With DFT-r2SCAN, we obtain for the beryllium cadmium tin arsenide BeCdSn2As4 [I-4] a lowest optical phonon at the zone centre (negative if imaginary) of 63.37 cm⁻¹.
With SOGGA11, we obtain for TaAs [I41md] (+0.5% uniaxial strain along [001]) a volume of 18.0 Å³ per atom.
Calculations on SiGeO4 [Cc] with DFT-r2SCAN yield a highest zone-centre vibration of the computed cell of 1119 cm⁻¹ and an energy of mixing from GeO2 and SiO2 in the Ama2 structure of 11.21 meV/atom.
Calculations on RuPdAs [F-43m] with optB86b-vdW (remark: without LO-TO splitting) yield a highest zone-center phonon of 240 cm⁻¹.
With DFT-HSE06, we obtain for intermetallic Hf3Co2Cu [P4/mmm] a volume of 15.9 Å³ per atom.
With LAK, we obtain for intermetallic Pd2Cd3 [P-3m1] a volume of 21.8 Å³ per atom.
With MEAM (force field), we obtain for L12 Pt3Ti [Pm-3m] (P = 4 GPa) a lowest optical phonon at the zone centre (negative if imaginary) of 130.6 cm⁻¹.
With DFT-PBEsol, we obtain for V2Au [C2/m] (remark: without LO-TO splitting) a highest zone-center phonon of 309 cm⁻¹.
Calculations on L10 MnPt (uniaxial strain ε = -1.6% along [001]) with MVS yield a magnetic moment of 0.00 μB per atom.
Calculations on the mercury scandium gold silicide HgScAu2Si2 [P-6m2] ((0001) plane strained biaxially by +3%) with M06-SX yield a density of states within about 0.2 eV of the Fermi level of 0.240 states/eV per atom.
With DFT-PBEsol, we obtain for Cs3O4F [I4/mmm] (remark: without LO-TO splitting) a highest zone-center phonon of 1193 cm⁻¹.
Calculations on intermetallic La2Rh3Zn [R-3m] with MN15-L yield a density of states within about 0.2 eV of the Fermi level of 0.429 states/eV per atom.